Simulation summary

* unsupported (001) thin film of I41/amd anatase TiO$_2$ with a thickness of 6 metal-atom layers, 2×2 cell, with 1 × (O replaced by 2 Cl) on each face per 57 Å² cell: LDA on r2SCAN+rVV10 geometries (remark: not checked against measurements; these methods wrongly put other TiO2 phases below rutile) energy relative to the bulk rutile (P42/mnm) phase and free HCl and H2O at 0 K 199.0 meV per cation, bulk energy of the corresponding polymorph with respect to rutile (P42/mnm) -35.8 meV per cation